Crystal; Case; Method; net spin magnetization summed over all Ga sites [electrons]; net spin magnetization summed over all N sites [electrons]; net spin magnetization summed over all Sc sites [electrons]; net spin magnetization summed over all Zn sites [electrons]
wurtzite GaN; Zn(Ga)–Sc(Ga) pair, charge 0, spin 1/2, about Cs symmetry; HSE06 hybrid DFT; -0.03; 0.98; 0.01; 0.04